{"formula": "Si(110), with one H on each top Si atom", "case": "etch step (*Si)(*SiH)2SiH + MeOH(g) → (*Si)(*SiH)2Si(OCH3) + H2(g) (MeOH replacing H), 1.25 nm² cell", "xc": "HSE06-D3(BJ)//r2SCAN+rVV10", "remark": "its k-points omit Γ, so the gap may be too wide", "computed gap of the thin slab with its surface states (before the step) [eV]": 2.51, "highest occupied level of the slab (before the step, relative to vacuum) [eV]": -5.54, "lowest unoccupied level of the slab (before the step, relative to vacuum) [eV]": -3.03, "computed gap of the thin slab with its surface states (at the transition state) [eV]": 2.48, "computed gap of the thin slab with its surface states (after the step, with any gaseous product gone) [eV]": 2.52, "highest occupied level of the slab (after the step, with any gaseous product gone, relative to vacuum) [eV]": -5.30}
{"formula": "β-Si3N4(0001) with NH2 and NH coverages of 6.0 and 6.0 nm⁻²", "case": "etch step (*N)2(*NH)SiH + HF(g) → (*N)2(*NH)SiF + H2(g) (HF replacing H), 1.50 nm² cell", "xc": "HSE06-D3(BJ)//r2SCAN+rVV10", "computed gap of the thin slab with its surface states (before the step) [eV]": 4.24, "highest occupied level of the slab (before the step, relative to vacuum) [eV]": -4.95, "lowest unoccupied level of the slab (before the step, relative to vacuum) [eV]": -0.71, "computed gap of the thin slab with its surface states (at the transition state) [eV]": 4.39, "computed gap of the thin slab with its surface states (after the step, with any gaseous product gone) [eV]": 4.31, "highest occupied level of the slab (after the step, with any gaseous product gone, relative to vacuum) [eV]": -5.04}
{"formula": "Si0.5Ge0.5(100), with OH on each dimer's Si and H on its Ge, on alternate sides of the row", "case": "etch step (*Ge)(*GeH)(*Si)Si(OH) + HF(g) + HF(g) → (*Ge)(*GeH)SiF(OH) + *SiH + HF(g) (HF breaking the Si-Si back bond, with a second HF as the proton's relay), at the Si that starts bonded to O at 1.66, Si at 2.36, Ge at 2.40 and Ge at 2.47 Å, whose 2.36 Å bond breaks, 1.22 nm² cell", "xc": "HSE06-D3(BJ)//r2SCAN+rVV10", "remark": "its k-points omit Γ, so the gap may be too wide; one random arrangement of the alloy", "computed gap of the thin slab with its surface states (before the step) [eV]": 1.89, "highest occupied level of the slab (before the step, relative to vacuum) [eV]": -4.99, "lowest unoccupied level of the slab (before the step, relative to vacuum) [eV]": -3.10, "computed gap of the thin slab with its surface states (after the step, with any gaseous product gone) [eV]": 2.07, "highest occupied level of the slab (after the step, with any gaseous product gone, relative to vacuum) [eV]": -5.24, "lowest unoccupied level of the slab (after the step, with any gaseous product gone, relative to vacuum) [eV]": -3.17}
{"formula": "amorphous Si2N2O with 1.7 NH2, 3.4 OH and 3.4 NH per nm²", "case": "etch step (*NH)(*O)SiF2 + H2O(g) → (*NH)SiF2(OH) + *OH (H2O breaking the Si-O back bond; once the site has reacted with 1 HF), at the Si that starts bonded to F at 1.58, F at 1.60, O at 1.62 and N at 1.68 Å, whose 1.62 Å bond breaks, 1.18 nm² cell", "xc": "HSE06-D3(BJ)//r2SCAN+rVV10", "remark": "its edge-sharing tetrahedra may be unusually reactive; one patch of a glass that a learned potential made; one site of one small amorphous model; the surface is metastable, as it has a lower form", "computed gap of the thin slab with its surface states (with the products adsorbed) [eV]": 5.20}
{"formula": "amorphous SiO2 with 4.1 Si-CH3 per nm²", "case": "etch step (*O)3Si(CH3) + HF(g) + NH3(g) → (*O)3SiF + CH4(g) + NH3(g) (HF replacing CH3, with NH3 as the proton's relay), at the Si that starts bonded to O at 1.61, O at 1.64, O at 1.66 and C at 1.84 Å, whose 1.84 Å bond breaks, 1.45 nm² cell", "xc": "r2SCAN+rVV10", "remark": "one patch of a glass that a learned potential made; one site of one small amorphous model; the saddle covers only a later part of the step", "computed gap of the thin slab with its surface states (at the transition state) [eV]": 5.01}
{"formula": "GaN(10-10) with each surface Ga terminated by one F and each surface N by one H", "case": "etch step *NH + HCl(g) → Cl (on 1 Ga) + *NH-H (HCl splitting its H-Cl bond), 0.99 nm² cell", "xc": "r2SCAN+rVV10", "computed gap of the thin slab with its surface states (before the step) [eV]": 2.89, "computed gap of the thin slab with its surface states (at the transition state) [eV]": 2.90, "computed gap of the thin slab with its surface states (with the products adsorbed) [eV]": 2.90}
{"formula": "4H-SiC(0001) with hydrogen surface termination", "case": "neutral P atom on C's site, 0.98 nm² cell", "xc": "HSE06-D3(BJ)//r2SCAN+rVV10", "remark": "a state is metallic, and so sensitive to the k-mesh; its electronic state is in doubt; its k-points omit Γ, so the gap may be too wide", "computed gap of the thin slab with its surface states (with P in the second atomic layer) [eV]": 0.00, "computed gap of the thin slab with its surface states (with P in the fourth atomic layer) [eV]": 0.00, "computed gap of the thin slab with its surface states (with P in the sixth atomic layer) [eV]": 0.00}
{"formula": "H-covered Ge(110) with one adatom bound to each topmost Ge", "case": "etch step (*Ge)(*GeH)2GeF + H2O(g) → (*Ge)(*GeH)GeF(OH) + *GeH2 (H2O breaking the Ge-Ge chain bond), 1.36 nm² cell", "xc": "HSE06-D3(BJ)//r2SCAN+rVV10", "remark": "its k-points omit Γ, so the gap may be too wide", "computed gap of the thin slab with its surface states (before the step) [eV]": 2.48, "highest occupied level of the slab (before the step, relative to vacuum) [eV]": -5.36, "lowest unoccupied level of the slab (before the step, relative to vacuum) [eV]": -2.88, "computed gap of the thin slab with its surface states (at the transition state) [eV]": 2.36, "computed gap of the thin slab with its surface states (with the products adsorbed) [eV]": 2.42}
{"formula": "fluorinated monoclinic ZrO2(-111), with 18.0 F per nm²", "case": "etch step *ZrF4 + HCl(g) → *ZrF4-Cl + H (on 1 O) (HCl splitting its H-Cl bond), at a site with one Zr that starts bonded to O at 1.97, O at 1.99, O at 2.24, F at 2.02, F at 2.07, F at 2.16 and F at 2.36 Å, 1.33 nm² cell", "xc": "HSE06-D3(BJ)//r2SCAN+rVV10", "remark": "the saddle may be that of another motion; the surface is metastable, as it has a lower form", "computed gap of the thin slab with its surface states (at the transition state) [eV]": 4.61}